DFT results

- Co<sub>2</sub>AlSi<sub>2</sub> (space group P-3m1, No. 164): r2SCAN-L heat of formation -0.45 eV per atom
- Mg<sub>2</sub>SnSe<sub>4</sub> (space group I-42m, No. 121), keeping the Mg<sub>2</sub>GeSe<sub>4</sub> lattice: DD-r2SCANH theoretical band-gap energy 3.26 eV
- Ti2Nb2N3 (space group C2/m): DFT (r2SCAN) λ<sub>ep</sub> 0.779, 300 K electron mean free path 2.701 nm
- BaSrSc4In2Ga2 (space group Amm2): PET-OMat-S (machine-learned potential) Hill shear modulus 16.36 GPa, polycrystalline Young's modulus (Hill) 43.41 GPa, polycrystalline Poisson's ratio ν (Hill average) 0.327, v<sub>L</sub> (polycrystal) 3.752 km/s, v<sub>t</sub> (polycrystal) 1.903 km/s, Debye temperature from elastic constants 208.0 K
- Ta<sub>2</sub>Nb<sub>2</sub>Pt (space group Cm, No. 8), +3.6% [010] uniaxial strain: SevenNet-l3i5 (machine-learned potential) E(ε) − E(0) 6.013 meV per atom, uniaxial stress σ (positive in tension) 2.880 GPa
- Ti<sub>2</sub>PtAl<sub>3</sub> (space group P3m1, No. 156): r2SCAN-L theoretical band-gap energy 0.00 eV
- CuI (space group Cmme, No. 67): AFQMC cohesive energy per atom 2.707 eV per atom [lab value: CuI (F-43m): cohesive energy 123 kcal/mol, or 2.67 eV per atom (four-coordinate structure)]
- CaIrCoSi2 (space group I-4m2): DFT-PBEsol K<sub>0</sub> 139 GPa